DFT results

r²SCAN+rVV10 run on C10H12MnO4P (P-1) finished: magnetic moment per atom = 0.00 μB per atom
r²SCAN+rVV10 run on K2PuBr6 (C2/m) finished: magnetic moment per atom = 0.44 μB per atom
r²SCAN run on YFe₂BC (Cmcm, #63) finished: magnetic moment per atom = 0.00 μB per atom
r²SCAN run on Li2VTeO6 (Pnn2) finished: magnetic moment per atom = 0.00 μB per atom
r²SCAN run on V₃Ru₂ (P4/mmm, #123) finished: magnetic moment per atom = 0.00 μB per atom
r²SCAN run on MgTiCo₂ (Fm-3m, #225) finished: magnetic moment per atom = 0.00 μB per atom
r²SCAN run on Mn₂Al₃ (I4/mmm, #139) finished: magnetic moment per atom = 0.00 μB per atom
r²SCAN+U run on CrSnO2 (P63/mmc) finished: magnetic moment per atom = 0.75 μB per atom
r²SCAN run on gersdorffite-Pca21 (NiAsS) finished: magnetic moment per atom = 0.24 μB per atom
r²SCAN+U run on Fr2NaCeF6 (Fm-3m) finished: magnetic moment per atom = 0.10 μB per atom
r²SCAN run on Ba2YOsO6 (Fm-3m) finished: magnetic moment per atom = 0.00 μB per atom
r²SCAN+rVV10 run on Ba₂AlZrS₅ (Cmc2₁, #36) finished: magnetic moment per atom = 0.04 μB per atom
r²SCAN run on Fe₂Ni (C2/m, #12) finished: magnetic moment per atom = 2.14 μB per atom
r²SCAN+U run on CaNi₂O(PO₄)₂ (Pnma, #62) finished: magnetic moment per atom = 0.14 μB per atom
r²SCAN+rVV10 run on Rb₃Sc₂NpTe₆ (C2/m, #12) finished: magnetic moment per atom = 0.00 μB per atom
r²SCAN+U+rVV10 run on Sr₃Fe₂O₅Br₂ (I4/mmm, #139) finished: magnetic moment per atom = 0.00 μB per atom
r²SCAN+rVV10 run on RbRhNpSe₃ (P2₁/m, #11) finished: magnetic moment per atom = 0.00 μB per atom
r²SCAN+U run on Pb₂PuO₅ (C2/m, #12) finished: magnetic moment per atom = 0.00 μB per atom
r²SCAN run on PdPt₄Cu (P4/mmm, #123) finished: magnetic moment per atom = 0.14 μB per atom
r²SCAN+rVV10 run on Na3Bi3PaSe8 (R-3m) finished: magnetic moment per atom = 0.00 μB per atom
r²SCAN run on Co₃Pt (C2/m, #12) finished: magnetic moment per atom = 1.52 μB per atom
r²SCAN run on YZrZn (P4/nmm, #129) finished: magnetic moment per atom = 0.00 μB per atom
r²SCAN+rVV10 run on Tl₂PuSbSe₄ (P2/m, #10) finished: magnetic moment per atom = 0.00 μB per atom
r²SCAN run on Gd₂Re₃B₆ (C2/c, #15) finished: magnetic moment per atom = 1.26 μB per atom
r²SCAN run on ScCrPt₆ (P4/mmm, #123) finished: magnetic moment per atom = 0.00 μB per atom
r²SCAN run on PuGeF₇ (P2₁, #4) finished: magnetic moment per atom = 0.56 μB per atom
r²SCAN run on AuNpN (P4/nmm, #129) finished: magnetic moment per atom = 0.99 μB per atom
r²SCAN+rVV10 run on RhH₂F₆ (C2/c, #15) finished: magnetic moment per atom = 0.11 μB per atom
r²SCAN run on Pd₆PtCu₂ (P4₂/mnm, #136) finished: magnetic moment per atom = 0.23 μB per atom
r²SCAN run on Sc₆NiBi₂ (P-62m, #189) finished: magnetic moment per atom = 0.47 μB per atom
r²SCAN run on LiMnTeO₆ (P312, #149) finished: magnetic moment per atom = 0.22 μB per atom
r²SCAN+rVV10 run on SrEuAsBr (R3m, #160) finished: magnetic moment per atom = 1.75 μB per atom